Computed values

Crystal	Theory	Breaking C-O bond distance at the TS [angstrom]	Absolute value of the transition-state imaginary frequency, frozen slab [cm^-1]	net atomic Bader charges summed over the adsorbate in the transition state [e]	ZPE difference between transition state and initial state [eV]
splitting of CHOH* into CH* + OH* on the mixed aluminum/ruthenium-terminated RuAl(110) surface	rev-vdW-DF2	1.76	291	-0.86	-0.04